Crystal	Symmetry	System	Theory	Remark	Result
MoSTe	Pmmn	-	r²SCAN+D3(BJ)	-	calculated lowest direct bandgap 1.065 eV
MgLuAlO4	R3m	(11-20) surface, 5.0 Å film	SevenNet-l3i5 (machine-learned potential)	-	E_surf 1.27 J m-2
Pt₃Si₃Ti₂Zr	P3m1	As_Si center (site 1 of 3), 1 in every 12 substituted	DFT-r2SCAN	-	energy of substitution 1.03 eV
Ge₃Sn	R3m	neutral Sn_Ge center (site 6 of 6), periodic cell with 32 atoms	DFT-PBEsol	-	density of states N(E) averaged over approximately EF ± 0.4 eV 0.098 states/eV per atom
Ge₆SbSc₉	P1	pair arrangement: intermediate	DFT-r2SCAN	-	shortest Sb···Sb pair distance d_min 3.820 Å
H₂ILa	R3̄m	atomically thin sheet, layer count 2	HSE06+D3	-	calculated bandgap 3.07 eV
GeLa₂Pd₂Si₃	Amm2	-	optB88-vdW	doubtful: it includes the strain energy of another functional's geometry	LaPdGe₂–LaPdSi₂ mixing energy (Cmcm endmembers as reference) -5.725 meV per atom
La₂MgO₆Si	I4/m	(100) slab, 8.0 Å thick film	DFT-r2SCAN	-	E_surf 1.28 J m-2
Hf2Ni3	Cmce	-	DFT (LDA)	-	density of states N(E) averaged over approximately EF ± 0.4 eV 0.936 states/eV per atom
Ge₂Mo₃SiTi₃	P6̄2m	-	r²SCAN+SOC	-	density of states N(E) averaged over approximately EF ± 0.2 eV 0.752 states/eV per atom
CaGe₂ (calcium digermanide)	P3̄m1	Hf_Ca center (7-fold site), 1 in every 12 substituted	DFT-r2SCAN	-	a-axis lattice constant 3.976 Å; c lattice constant 20.37 Å; average bond length at the dopant site (7 nearest neighbors) 2.859 Å; per-atom volume change ΔV/V0 -1.752 %
AlAs₃GaIn	P3m1	(112̄0) slab, 8.2 Å thick film	PBEsol+D3(BJ)	-	ionisation energy 5.05 eV
Cr₆IrRh	Pm3̄	-	DFT-r2SCAN	-	ρ 10.38 g/cm3; mean distance to the closest neighbouring atom 2.356 Å; Ir–neighbour distance averaged over the 12 closest atoms 2.572 Å; Rh–neighbour distance averaged over the 12 closest atoms 2.566 Å
O₄WY	Cmmm	neutral Va_O center (3-fold site), periodic cell with 24 atoms	DFT-PBEsol	-	density of states N(E) averaged over approximately EF ± 0.4 eV 0.409 states/eV per atom
WMoVSe6	Cm	-	rVV10	-	volume 21.1 Å3/atom
As₄Ga₄InN	Cm	(010) slab, 5.9 Å thick film	optB88-vdW	-	CBM depth below vacuum 4.60 eV